DFT results

PET-OMat-S (machine-learned potential) run on Ag3Ni2 (R-3m), same cell size and shape as Pt2Ag3 finished: min. optical phonon freq. at Γ (imag. as negative) = 33.23 cm^-1
SevenNet-0 (machine-learned potential) run on Hf2RhAu3 (P4mm), -1% uniaxial strain along [110] finished: min. optical phonon freq. at Γ (imag. as negative) = 47.44 cm^-1
DFT-PBEsol run on AlGa4N2Sb3 (R3m) finished: min. optical phonon freq. at Γ (imag. as negative) = 31.17 cm^-1
HSE12 run on Rb2AlH5 (P4/mmm) finished: min. optical phonon freq. at Γ (imag. as negative) = 69.72 cm^-1
HSE12s run on NiSiTa (F-43m), P = 5 GPa finished: min. optical phonon freq. at Γ (imag. as negative) = 251.3 cm^-1
PET-MAD-S 1.6 (machine-learned potential) run on As4Ga4InN (R3m) finished: min. optical phonon freq. at Γ (imag. as negative) = 40.99 cm^-1
DFT-HSE06 run on Mg4PtCu (I422) finished: min. optical phonon freq. at Γ (imag. as negative) = 119.2 cm^-1
DFT-HSE06 run on LaMgZn (P-62m) finished: min. optical phonon freq. at Γ (imag. as negative) = 73.63 cm^-1
HSEsol run on In3Zr (I4/mmm), -1.2% biaxial strain parallel to (001) finished: min. optical phonon freq. at Γ (imag. as negative) = 82.44 cm^-1
DFT-HSE06 run on Ca2Pd3Au (R-3m) finished: min. optical phonon freq. at Γ (imag. as negative) = 46.87 cm^-1
DFT-HSE06 run on TiRuFeGe (F-43m), +3% uniaxial strain along [001] finished: min. optical phonon freq. at Γ (imag. as negative) = 213.4 cm^-1
PET-OMAD-S (machine-learned potential) run on Al5As3InSb3 (P3m1), -0.5% biaxial strain parallel to (11-20) finished: min. optical phonon freq. at Γ (imag. as negative) = 31.17 cm^-1
DFT-r2SCAN run on Fe2Al3Ga (C2) finished: min. optical phonon freq. at Γ (imag. as negative) = 115.3 cm^-1
MACE-MPA-0 (machine-learned potential) run on WNi3 (I4/mmm), at 5 GPa finished: min. optical phonon freq. at Γ (imag. as negative) = 147.5 cm^-1
DFT-HSE06 run on AlNTi2 (P6_3/mmc), uniaxial strain ε = +1% along [1-100] finished: min. optical phonon freq. at Γ (imag. as negative) = 110.3 cm^-1
SevenNet-l3i5+D3(BJ) (machine-learned potential) run on Ba2OsBiO6 (R-3) (remark: not the ground state) finished: min. optical phonon freq. at Γ (imag. as negative) = 40.07 cm^-1
HISS run on CuIr2Sc3 (P4/mmm) finished: min. optical phonon freq. at Γ (imag. as negative) = 87.23 cm^-1
DFT-r2SCAN run on Ca3F2Sn (Cmcm) finished: min. optical phonon freq. at Γ (imag. as negative) = 51.03 cm^-1
DFT-HSE06 run on beta-MnNi, uniaxial strain ε = +1.5% along [111] finished: min. optical phonon freq. at Γ (imag. as negative) = 240.4 cm^-1
DFT-HSE06 run on Cd2O8Sn3 (C2/m) finished: min. optical phonon freq. at Γ (imag. as negative) = 91.16 cm^-1
PET-MAD-S 1.6 (machine-learned potential) run on AlC2Hf (P4/mmm), uniaxial strain ε = +1.2% along [001] finished: min. optical phonon freq. at Γ (imag. as negative) = 229.4 cm^-1
DFT-PBEsol run on Ca2Mg3Al (R-3m) finished: min. optical phonon freq. at Γ (imag. as negative) = 125.2 cm^-1, ρph(300 K) in the ab plane = 17.63 μΩ cm, phonon resistivity ρph parallel to c at T = 300 K = 11.98 μΩ cm, electron-phonon interaction constant lambda = 0.316, electron mean free path (EMFP) at 300 K = 9.354 nm
HSE06+D3(BJ) run on ClHSZr (R3m), uniaxial strain ε = -2.4% along [1-100] finished: min. optical phonon freq. at Γ (imag. as negative) = 196.7 cm^-1
DFT-r2SCAN run on ordered Sr0.8Ca0.2S (I4/mmm) finished: min. optical phonon freq. at Γ (imag. as negative) = 55.66 cm^-1, average lattice thermal conductivity at 300 K = 7.792 W m⁻¹ K⁻¹, in-plane (⊥ c) lattice thermal conductivity at 300 K = 8.693 W m⁻¹ K⁻¹, κl,avg (300 K, no isotope scattering) = 7.854 W m⁻¹ K⁻¹